DFT results

Q: What does DFT-LDA give for tetragonal Pd<sub>3</sub>Sc<sub>2</sub>Sm (P4/mmm, tetragonal)?
A: The average DOS within approximately ±0.4 eV of the Fermi level is 1.944 states/eV per atom, the spin polarisation of the electronic states near the Fermi level is 69.45 % and the max. atomic spin moment m<sub>s</sub> is 5.612 μB.

Task: estimate the DFT (PBEsol) result for wurtzite-derived N<sub>3</sub>PZn<sub>2</sub>.
Answer: effective mass of electrons 0.33 m0

Q: What does HSE06+D3 give for trigonal FIrTe (P3m1, trigonal)?
A: The computed energy gap is 1.54 eV.

Q: What does PET-OMAD-S (machine-learned potential) give for BaPt2CuAgAu (Pma2) (2 + 2 superlattice)?
A: The cell volume per atom is 19.4 Å³/atom.

Task: estimate the DFT (PBEsol) result for TaNbAu6Zn4 (P4/mmm) (1 + 1 superlattice).
Answer: average DOS within approximately ±0.4 eV of the Fermi level 0.410 states/eV per atom

Task: estimate the DFT-LDA result for NbCoSi (F-43m).
Answer: Hill-averaged shear modulus G<sub>H</sub> 119.4 GPa, E<sub>VRH</sub> 303.3 GPa, c<sub>11</sub> 382.1 GPa, c<sub>12</sub> 139.3 GPa, c<sub>44</sub> 118.0 GPa and isotropic Poisson ratio (VRH) 0.270

Task: estimate the HSE06 hybrid DFT result for cubic Ba<sub>2</sub>FeO<sub>6</sub>Ru (Fm-3m, cubic).
Answer: net magnetization 0.80 μB/atom

Q: What does rev-vdW-DF2+SOC give for tetragonal Co<sub>3</sub>Ir<sub>4</sub>Ni<sub>3</sub> (P4/mmm, tetragonal) (1:1 superlattice)?
A: The computed energy gap is 0.00 eV.